[r2SCAN] TiN (space group Fm-3m), cleavage along a (100) plane doped with S at N sites, S at 2.79 atoms per nm² = 1 per 4 primitive cells of the plane, no net charge, fracture between atomic planes spaced 2.12 Å, Ti+N-terminated on both sides (remark: not checked against measurements): change in the relaxed work of separation per S atom (its segregation energy from the crystal to the new surface, negative if it embrittles) = -3.56 eV, relative change in the relaxed work of separation (from the pure crystal's) = -53.9 %, relaxed work of separation (both faces together) = 1.363 J/m²